| Crystal | Space group | Functional | net magnetization [μB per atom] |
|---|---|---|---|
| AlBaGaO4 | P2_1, No. 4 | DFT (r2SCAN) | 0.0 |
| HfSi2Ta3V6 | P3m1, No. 156 | DFT-PBEsol | 0.0 |
| Se5Te | P1, No. 1 | r2SCAN+rVV10 | 0.0 |
| Sr6Bi3O | Cmc21 | r2SCAN+rVV10 | 0.0 |
| ZrTi4InGaC3 | R3m | DFT (r2SCAN) | 0.0 |
| GaO6Pb2Sb | R3, No. 146 | DFT (r2SCAN) | 0.0 |
| CoCrO3 | R3c, No. 161 | DFT (r2SCAN) | 0.6 |
| SiTh2 | I4/m, No. 87 | DFT (r2SCAN) | 0.0 |
| Bi2F7Hg4O3Ta | Pc, No. 7 | r2SCAN+rVV10 | 0.0 |
| TiSn2SiO6 | R3m | hybrid DFT (HSE06) | 0.0 |
| KO3Tl5 | P2/m, No. 10 | DFT (r2SCAN) | 0.0 |
| Li5Ge3Sb | Amm2 | DFT (r2SCAN) | 0.0 |